First-principles data

According to r2SCAN on HSE06 geometries, La incorporated on the Zr sublattice paired with Al incorporated on the Hf sublattice in HfZrO4 (Pc, no. 7) (polar orthorhombic phase, Hf and Zr in alternate (001) planes, charge -1, spin 1/2, about C1 symmetry, nucleus: O with 1 Hf at 2.11 Å, 1 O at 2.11 Å and 2 Zr at 2.14 to 2.18 Å, 2.11 Å from the atom with the most spin) (remark: this charge is never the stable one; in a test radical the isotropic part was over 25% off the all-electron value) has an isotropic ¹⁷O hyperfine constant A_iso of -92.2 MHz and a ¹⁷O anisotropic hfi parameter (A∥ − a)/2 of -73.8 MHz.
At the PBEsol on HSE06 geometries level, a vacant O site paired with Zn incorporated on the Al sublattice in corundum (Al2O3) (charge 0, spin 1/2, about C1 symmetry, nucleus: O with 4 Al at 1.85 to 2.01 Å, 4.01 Å from the atom with the most spin) shows an isotropic ¹⁷O hyperfine constant A_iso of -25.3 MHz, a ¹⁷O anisotropic hfi parameter (A∥ − a)/2 of -4.29 MHz, a ¹⁷O quadrupolar coupling constant CQ of 2.77 MHz and a spin-up minus spin-down electron count in the atom's Voronoi cell of 0.030 electrons.
At the r2SCAN on HSE06 geometries level, Os incorporated on the Hf sublattice in monoclinic HfO2 (P21/c, no. 14) (charge +2, spin 1, about C1 symmetry, nucleus: O with 1 Os at 1.97 Å and 2 Hf at 2.12 Å, 1.97 Å from the atom with the most spin) (remark: in a test radical the isotropic part was over 25% off the all-electron value) shows an isotropic ¹⁷O hyperfine constant A_iso of -6.44 MHz and a ¹⁷O anisotropic hfi parameter (A∥ − a)/2 of -3.88 MHz.
At the PBEsol on HSE06 geometries level, Zr on Y's site next to interstitial H in cubic Y2O3 (Ia-3) (charge -1, spin 1/2, on the Y site with 6 O at a mean 2.28 Å, about C1 symmetry, nucleus: O with 1 Zr at 2.15 Å and 3 Y at 2.26 to 2.36 Å, 2.15 Å from the atom with the most spin) shows an isotropic ¹⁷O hyperfine constant A_iso of -7.30 MHz, a ¹⁷O anisotropic hfi parameter (A∥ − a)/2 of -3.14 MHz, a ¹⁷O quadrupolar coupling constant CQ of -0.67 MHz and a spin-up minus spin-down electron count in the atom's Voronoi cell of 0.054 electrons.
At the r2SCAN on HSE06 geometries level, Co incorporated on the La sublattice in A-La2O3 (charge +2, spin 3, about Cs symmetry, nucleus: O with 5 La at 2.67 to 2.81 Å and 4 O at 2.96 to 2.98 Å, 3.35 Å from the atom with the most spin) (remark: a lower, rearranged state exists; in a test radical the isotropic part was over 25% off the all-electron value) shows an isotropic ¹⁷O hyperfine constant A_iso of -14.8 MHz and a ¹⁷O anisotropic hfi parameter (A∥ − a)/2 of -19.8 MHz.
At the hybrid DFT (HSE06) level, Ta incorporated on the Zr sublattice paired with N incorporated on the O sublattice in monoclinic ZrO2 (P21/c, no. 14) (charge +1, spin 1/2, on the O site with 3 Zr at a mean 2.09 Å, about C1 symmetry, nucleus: O with 1 Ta at 2.20 Å and 3 Zr at 2.20 to 2.30 Å, 2.84 Å from the atom with the most spin) (remark: this charge is never the stable one) shows an isotropic ¹⁷O hyperfine constant A_iso of -8.59 MHz, a ¹⁷O anisotropic hfi parameter (A∥ − a)/2 of -3.83 MHz, a ¹⁷O quadrupolar coupling constant CQ of -1.79 MHz, a ηQ of 0.53, a spin-up minus spin-down electron count in the atom's Voronoi cell of 0.022 electrons and a site-projected net spin of s character (PAW sphere) of 0.001 electrons.
According to hybrid DFT (HSE06), Sn incorporated on the Zn sublattice paired with Ag incorporated on the Zn sublattice in wurtzite ZnO (P63mc, no. 186) (charge +2, spin 1/2, about C1 symmetry, nucleus: O with 2 Zn at 1.95 to 1.99 Å, 1 Ag at 2.08 Å and 1 Sn at 2.15 Å, 2.08 Å from the atom with the most spin) has an isotropic ¹⁷O hyperfine constant A_iso of -14.6 MHz, a ¹⁷O anisotropic hfi parameter (A∥ − a)/2 of -14.4 MHz, a ¹⁷O quadrupolar coupling constant CQ of -0.72 MHz, a ηQ of 0.88, a spin-up minus spin-down electron count in the atom's Voronoi cell of 0.083 electrons and a site-projected net spin of s character (PAW sphere) of 0.002 electrons.
At the DD-PBE0 on HSE06 geometries level, Re incorporated on the Si sublattice in alpha-quartz SiO2 (P3221, no. 154) (charge +2, spin 1/2, about C2 symmetry, nucleus: O with 1 Si at 1.72 Å and 1 Re at 1.77 Å, 1.77 Å from the atom with the most spin, mean of 2 alike) shows an isotropic ¹⁷O hyperfine constant A_iso of -4.43 MHz, a ¹⁷O anisotropic hfi parameter (A∥ − a)/2 of -14.1 MHz, a ¹⁷O quadrupolar coupling constant CQ of -4.37 MHz and a spin-up minus spin-down electron count in the atom's Voronoi cell of 0.061 electrons.
According to PBEsol on HSE06 geometries, Na on Mg's site next to a vacancy of O in MgO (Fm-3m) (charge 0, spin 1/2, about C4v symmetry, nucleus: O with 6 Mg at 2.09 to 2.14 Å, 3.67 Å from the atom with the most spin, mean of 4 alike) has an isotropic ¹⁷O hyperfine constant A_iso of -16.5 MHz, a ¹⁷O anisotropic hfi parameter (A∥ − a)/2 of -2.80 MHz and a spin-up minus spin-down electron count in the atom's Voronoi cell of 0.020 electrons.